Computed values

With DFT-HSE06, we obtain for HfZr2Pt4Bi4 (I-42m, tetragonal) an E_form of -0.86 eV per atom.